First-principles data

Task: estimate the RPBE//rev-vdW-DF2 result for the reaction N(CH3)2* → CH3NCH2* + H* on Si-terminated MnP-type RhSi(011) (axes b < a < c).
Answer: activation barrier from the adsorbed reactant 0.95 eV

Task: estimate the RPBE//rev-vdW-DF2 result for the dissociation of adsorbed CNH into adsorbed CN and H on Ni(111).
Answer: activation barrier from the adsorbed reactant 1.18 eV